Calculated properties

According to r2SCAN with the RPA's correction, a neutral O vacancy in iridium(VI) oxide (space group R-3c, #167) has a RPA-corrected E_f(V_O) of 2.08 eV.